K2Se(111) (Fm-3m)/BaS(100) (Fm-3m) interface / r2SCAN+rVV10 with HSE06 band edges / VBO (K2Se − BaS): 0.269 eV / CBO (K2Se − BaS): 0.165 eV
NaCl(100) (Fm-3m)/GaSb(100) (F-43m) interface / r2SCAN+rVV10 with HSE06 band edges / VBO (NaCl − GaSb): -3.81 eV / CBO (NaCl − GaSb): 2.26 eV